| crystal | theory | remark | Ta_Rh–V_Rh pair migration barrier along [1-10] [eV] | Ta_Rh–V_Rh pair migration barrier along [11-4] [eV] | migration energy of the Ta interstitial or interstitialcy along [1-10] [eV] | migration energy of the Ta interstitial or interstitialcy along [11-4] [eV] |
|---|---|---|---|---|---|---|
| Ta migration along the Σ9 (221)[1-10] symmetrical tilt grain boundary in fcc Rh | r2SCAN | this method missed its lab check | 1.25 | 1.34 | 1.10 | 1.54 |